Computed values

Calculations on Na3Sr2CaSb2Bi (Amm2) with evGW@r²SCAN yield a calculated widest gap near the Fermi level of 1.509 eV and a calculated gap between filled and empty levels of 1.509 eV.
Calculations on a Li-for-Cu substitution in Al7Cu (P4/mmm) (site fraction 1/4) with r²SCAN yield a lattice constant a of 3.954 Å, a lattice constant c of 7.904 Å, a mean distance from the doped site to its 12 nearest neighbours of 2.789 Å and a change in volume per atom of 1.074 %.
With PBEsol, we obtain for a neutral Ag antisite on the Au site (next to 3 Ag, 7 Au and 2 Pt) in AgAu4Pt (Cmc2_1) (supercell size: 36 atoms) a density of states within about 0.4 eV of the Fermi level of 0.358 states/eV per atom.
Calculations on Al12CoMn (Amm2) with optB86b-vdW yield a density of states within about 0.4 eV of the Fermi level of 0.346 states/eV per atom.